DFT results

[WC] Sr₂CaPbTe₄ in P2/m, +1% uniaxial strain parallel to [001]: calculated energy gap = 2.0 eV
[HSE12] Ti₂Sn in P6₃/mmc, +3% (0001) biaxial strain: strain energy per atom = 31.33 meV per atom, direction-averaged in-plane stress σ_ip (positive for tension) = 8.861 GPa
[MACE-MPA-0 (machine-learned potential)] Mg₃CdO₄ in Cmmm: ΔE_f = -2.3 eV/atom
[PET-MAD-S 1.6 (machine-learned potential)] In₂Ga₄AlAsSb₆ in Cm: mean atomic volume = 30 Å³/atom
[r2SCAN meta-GGA] CaAs2O6 in P-31m: ε_s = 10
[GGA-PBEsol] VCu₃ in Pm3̄m (remark: without LO-TO splitting): maximum zone-center phonon frequency (no LO-TO splitting) = 260 cm-1
[DFT-LDA] CaPb₂Br₂Cl₄ in Cm (remark: doubtful: it includes the strain energy of another functional's geometry): ΔE_f = -1.7 eV/atom
[PBEsol+SOC] MnSnO₃ in R3̄, cell parameters taken from MgSnO₃: total magnetic moment per atom = 1.0 μ_B/atom
[r2SCAN meta-GGA] Mg2NiO3 in Immm: ΔE_f = -2.4 eV/atom
[HSE06 hybrid DFT] Cu₆ZnGa in P6̄m2: calculated energy gap = 0.0 eV
[HSE06 hybrid DFT] KLi₂AcAs₂ in C2/m: calculated energy gap = 1.6 eV
[r2SCAN meta-GGA] SrHOI in P6₃mc, -2% (0001) biaxial strain: strain energy per atom = 4.751 meV per atom, direction-averaged in-plane stress σ_ip (positive for tension) = -1.723 GPa
[r2SCAN meta-GGA] Cd₂Ag₃ in Immm: min. optical phonon freq. at Γ (imag. as negative) = 54.39 cm-1
[r2SCAN meta-GGA] SrAgSn₃ in I4mm: mean atomic volume = 28 Å³/atom
[MS0] CaMnBr5Cl in P1 (remark: doubtful: it includes the strain energy of another functional's geometry): ΔE_f = -1.4 eV/atom
[r2SCAN+D3(BJ)-ATM] K₃Sc₃Te₅Se in Cm (remark: doubtful: it includes the strain energy of another functional's geometry): enthalpy of mixing ΔH_mix from the R3̄m end members KScSe₂ and KScTe₂ = 9.396 meV per atom